Q: What does PBEsol ΔSCF on r²SCAN+rVV10 geometries give for an N atom (bonded to 2 C and Mo, and to Si of the surface) of intact adsorbed Mo(NMe2)4 on amorphous Si3N4 surface with 4.3 NH2 and 4.3 NH groups per nm² (coverage 0.86 per nm²) (remark: its lab check passed, but had no case like this; one small patch, and a learned potential made the glass; the surface is metastable, as it has a lower form; partly dissociated, with a bond stretched by over 18%; a bond of the surface opens)?
A: The N 1s BE (vs. E_vac of the adsorbate-free surface, one-point calibration to experiment) is 403.62 eV and the XPS chemical shift of N 1s from the substrate component is 2.45 eV.

Q: What does r²SCAN ΔSCF on r²SCAN+rVV10 geometries give for an N atom (in C4H12NSi; bonded to 2 C and Si; accepting an H bond from O) of reacted SiH2(NEt2)2 (split into C4H12NSi (on O) and C4H10N (on Si)) on amorphous SiO2 after drying, with 1.4 free OH/nm² and exposed, strained Si centers (coverage 0.69 per nm²) (remark: its lab check passed, but had no case like this; one small patch, and a learned potential made the glass; the surface is metastable, as it has a lower form; other products may be lower)?
A: The N 1s BE (vs. E_vac of the adsorbate-free surface, one-point calibration to experiment) is 404.20 eV.

Q: What does HSE06 ΔSCF on r²SCAN+rVV10 geometries give for an N atom (bonded to N and O) of intact adsorbed N2O on amorphous HfO2 with 6.7 OH per nm² (coverage 0.84 per nm²) (remark: its lab check passed, but had no case like this; one small patch, and a learned potential made the glass; less sure, as electrons probably drifted into a level that the hole pulls down; functionals disagree widely)?
A: The N 1s BE (vs. E_vac of the adsorbate-free surface, one-point calibration to experiment) is 410.94 eV.